DFT results

crystal; case; method; remark; result
N(CH3)2 on the (111) surface of rhodium precovered with 6.0 nitrogen atoms per nm²; 1.01 nm² cell; rev-vdW-DF2; the layer has a lower arrangement that the search missed; "net QTAIM charge on the adsorbate -0.07 e; change in work function due to adsorption -0.92 eV; maximum harmonic vibrational wavenumber of the adsorbate 3042 cm-1"
SiH3SiHSiH3(ads) on Si-terminated MoSi2(112), tetragonal phase; -; rev-vdW-DF2; -; "net QTAIM charge on the adsorbate 0.00 e; ΔΦ_ads at an area of 1.24 nm² per adsorbate 0.00 eV; maximum harmonic vibrational wavenumber of the adsorbate 2147 cm-1"
CHCHCHCC adsorbed on Al-terminated RuAl(100) precovered with 5.6 Cl per nm²; 1.07 nm² cell; rev-vdW-DF2; "the surface itself rearranges; the search may have missed a lower arrangement of the layer"; "net QTAIM charge on the adsorbate -2.99 e; change in work function due to adsorption -0.31 eV; maximum harmonic vibrational wavenumber of the adsorbate 3031 cm-1"
EtOH adsorbed on α-cristobalite SiO2(101) with 4.9 F per nm²; coverage 0.61 per nm², intact; r²SCAN+rVV10; -; "net atoms-in-molecules (Bader) charge on the adsorbate 0.02 e; adsorbate-induced shift of the vacuum level -0.32 eV"
SiCl4 adsorbed on hydroxylated α-Al2O3(1-102), with 4.1 terminal OH and 4.1 bridging OH per nm²; coverage 0.82 per nm², intact; r²SCAN+rVV10; at best metastable, as a reacted form is lower in r2SCAN+rVV10; "net atoms-in-molecules (Bader) charge on the adsorbate -0.03 e; adsorbate-induced shift of the vacuum level 0.46 eV"
HNEtMe adsorbed on Si(100)-(2×1), with one OH and one H on each dimer, and every OH on the same side of the row; coverage 0.85 per nm², intact; r²SCAN+rVV10; -; "net atoms-in-molecules (Bader) charge on the adsorbate 0.10 e; adsorbate-induced shift of the vacuum level -0.39 eV"
Si-terminated Mo5Si3(110) slab with adsorbed cyclo[CH2CH2CHCHCH]; -; rev-vdW-DF2; -; "net QTAIM charge on the adsorbate -1.48 e; ΔΦ_ads at an area of 1.01 nm² per adsorbate -0.47 eV; maximum harmonic vibrational wavenumber of the adsorbate 2979 cm-1"
CN on Pt(111); -; rev-vdW-DF2; -; "net QTAIM charge on the adsorbate -0.43 e; ΔΦ_ads at an area of 1.29 nm² per adsorbate 0.21 eV; maximum harmonic vibrational wavenumber of the adsorbate 1688 cm-1"
imidazole adsorbed on TiN(111), with a full layer of O in the places of the next N; coverage 1.08 per nm², intact; r²SCAN+rVV10; "an idealized termination; a bond of the surface opens"; "net atoms-in-molecules (Bader) charge on the adsorbate 0.16 e; adsorbate-induced work function change -3.44 eV"
Ni(C2H5)Cl adsorbed on the Al/Ni-terminated NiAl(110) surface; -; rev-vdW-DF2; -; "net QTAIM charge on the adsorbate -1.00 e; ΔΦ_ads at an area of 0.94 nm² per adsorbate -0.36 eV; maximum harmonic vibrational wavenumber of the adsorbate 2984 cm-1"
SiH(ads) on TiSi2(111) (C54 phase, Si termination) with a precoverage of 17.6 Si/nm²; 1.36 nm² cell; rev-vdW-DF2; "the surface itself rearranges; the layer rearranges into a lower form than its reference; an adsorbed state may be short-lived; the layer has a lower arrangement that the search missed; the search may have missed a lower arrangement of the layer"; "net QTAIM charge on the adsorbate 0.11 e; change in work function due to adsorption -0.16 eV; maximum harmonic vibrational wavenumber of the adsorbate 2104 cm-1"
atomic F adsorbed on hydroxylated tetragonal SrTiO3(001), SrO-ended, with 3.3 OH that bridge two Sr and 3.3 lattice OH per nm²; coverage 0.83 per nm²; r²SCAN+rVV10; "the real surface's reconstruction is left out; the surface is metastable, as it has a lower form; a bond of the surface opens"; "net atoms-in-molecules (Bader) charge on the adsorbate -0.85 e; adsorbate-induced shift of the vacuum level 0.54 eV; size of the Hirshfeld-partitioned spin moment on the adsorbed species 0.00 μB"